First-principles data

[scalar-relativistic Hartree-Fock] F + Sr system (two neutral atoms in free space), lowest electronic state found, relative to the separate atoms (remark: not checked against measurements): interaction energy at a separation of 0.15 Å = 11270.9 eV, interaction energy at a separation of 0.2 Å = 6614.7 eV, interaction energy at a separation of 0.25 Å = 4201.4 eV, interaction energy at a separation of 0.3 Å = 2762.7 eV, interaction energy at a separation of 0.35 Å = 1882.0 eV, interaction energy at a separation of 0.4 Å = 1326.9 eV
[scalar-relativistic CCSD(T)] an isolated pair of neutral Pt and Hg atoms, lowest electronic state found, relative to the separate atoms (remark: not checked against measurements): interaction energy at a separation of 0.45 Å = 8158.6 eV, interaction energy at a separation of 0.9 Å = 582.0 eV, interaction energy at a separation of 1 Å = 363.7 eV, interaction energy at a separation of 1.1 Å = 233.9 eV
[scalar-relativistic LDA] an isolated pair of neutral Lu and Bi atoms, lowest electronic state found, relative to the separate atoms (remark: not checked against measurements): interaction energy at a separation of 0.45 Å = 7777.0 eV, interaction energy at a separation of 0.5 Å = 5436.4 eV, interaction energy at a separation of 0.6 Å = 2785.4 eV, interaction energy at a separation of 0.7 Å = 1542.9 eV, interaction energy at a separation of 0.8 Å = 894.1 eV, interaction energy at a separation of 0.9 Å = 537.9 eV
[scalar-relativistic Hartree-Fock] Rb + Cd system (two neutral atoms in free space), lowest electronic state found, relative to the separate atoms (remark: not checked against measurements): interaction energy at a separation of 3.5 Å = 0.255 eV
[scalar-relativistic r2SCAN] Tc + Pd system (two neutral atoms in free space), lowest electronic state found, relative to the separate atoms (remark: not checked against measurements; r2SCAN's free Tc atom has a configuration that isn't the lowest in CCSD(T)): interaction energy at a separation of 1 Å = 194.3 eV, interaction energy at a separation of 1.1 Å = 118.7 eV, interaction energy at a separation of 1.2 Å = 72.75 eV, interaction energy at a separation of 1.3 Å = 44.51 eV, interaction energy at a separation of 1.4 Å = 27.14 eV, interaction energy at a separation of 1.5 Å = 16.53 eV
[scalar-relativistic ωB97M-V] Kr + Ru system (two neutral atoms in free space), lowest electronic state found, relative to the separate atoms (remark: not checked against measurements): interaction energy at a separation of 0.8 Å = 478.0 eV, interaction energy at a separation of 0.9 Å = 301.5 eV, interaction energy at a separation of 1 Å = 190.0 eV, interaction energy at a separation of 1.1 Å = 121.1 eV, interaction energy at a separation of 1.2 Å = 77.74 eV, interaction energy at a separation of 1.3 Å = 50.62 eV
[scalar-relativistic ωB97M-V] S + Rb system (two neutral atoms in free space), lowest electronic state found, relative to the separate atoms (remark: not checked against measurements): interaction energy at a separation of 1.8 Å = 4.238 eV, interaction energy at a separation of 2 Å = 0.690 eV, interaction energy at a separation of 2.2 Å = -1.210 eV, interaction energy at a separation of 2.4 Å = -2.162 eV
[scalar-relativistic LDA] Ba + Bi system (two neutral atoms in free space), lowest electronic state found, relative to the separate atoms (remark: not checked against measurements; lacks spin-orbit coupling, which matters here): interaction energy at a separation of 1.2 Å = 175.9 eV, interaction energy at a separation of 1.3 Å = 121.2 eV, interaction energy at a separation of 1.4 Å = 84.44 eV, interaction energy at a separation of 1.5 Å = 59.04 eV, interaction energy at a separation of 1.6 Å = 41.05 eV, interaction energy at a separation of 1.8 Å = 19.29 eV